Calculated properties

[HSE06 hybrid DFT] monoclinic HfO2 (P21/c), B on Hf's site, charge +1, spin 1, about C1 symmetry, nucleus: Hf with 7 O at 2.03 to 2.20 Å, 4.39 Å from the atom with the most spin (remark: a lower, rearranged state exists; the isotropic part lacks core polarization): principal ¹⁷⁷Hf hyperfine value (smallest in size) = -11.2 MHz, principal ¹⁷⁷Hf hyperfine value (middle in size) = -11.9 MHz, principal ¹⁷⁷Hf hyperfine value (largest in size) = -12.7 MHz